compound	system	method	remark	thermodynamic charge-state transition energy (+1/0) measured from the valence band top of amorphous In2O3 [eV]
O vacancy with 2 neighboring O replaced by 2 N, near the a-HfO2/a-In2O3 interface	z = 2.4 Å into amorphous In2O3, with z = 0 at interface 1	HSE06	one site in one model; a metastable level; the glass itself may hold the carrier; includes a wider rearrangement of the stack; this method missed its lab check	1.38